First-principles data

| formula | symmetry | method | imaginary part of the interband dielectric function at 3 eV | imaginary part of the interband dielectric function at 5 eV |
|---|---|---|---|---|
| BaGe2PdSn | I4mm, No. 107 | r2SCAN | 13 | 7.5 |
| CuGa2Rh4Y | P4/mmm, No. 123 | r2SCAN | 16 | 6.6 |